{"compound": "Ta4MoS10", "system": "sheet", "method": "GGA-PBE", "density of states within about 0.2 eV of the Fermi energy [states/eV per atom]": 0.506}